{"compound": "orthorhombic Mo₂WSi₆", "space_group": "C222, no. 21", "method": "PET-MAD-S 1.6 (machine-learned potential)", "Hill shear modulus [GPa]": 139.2, "aggregate Young's modulus Y (VRH) [GPa]": 334.6, "Hill-averaged Poisson ratio": 0.202, "polycrystalline longitudinal sound velocity [km/s]": 7.014, "transverse sound velocity vt of the polycrystalline aggregate [km/s]": 4.288, "ΘD (elastic) [K]": 595.6}